Calculated properties

HSE06 run on Si, nearest-neighbor Bi_Si–N_i pair, charge state +1, total spin 1/2, point group approx. Cs (remark: sensitive to the k-mesh) finished: net unpaired spin on all bismuth atoms combined = 0.07 electrons, net unpaired spin on all nitrogen atoms combined = 0.03 electrons, net unpaired spin on all silicon atoms combined = 0.90 electrons